Simulation summary

interface of AgTaO3 with BiAlxSc1−xO3 (x = 0.25) grown on AgTaO3(001) by a dielectric-dependent hybrid + spin-orbit coupling → barrier height for holes going from the first layer to the second layer -0.283 eV, computed band gap E$_g$ of the first layer 3.324 eV, computed band gap E$_g$ of the second layer 3.366 eV